First-principles data

crystal	case	theory	remark	q (stable for all E_F in the bixbyite In2O3 gap) [e]
In substituting for Al close to the interface between amorphous Al2O3 and bixbyite In2O3(001)	4-coordinated site (all O) in amorphous Al2O3, 1.7 Å away from interface 1	TASK	one site in one model; shallow levels aren't counted	0.00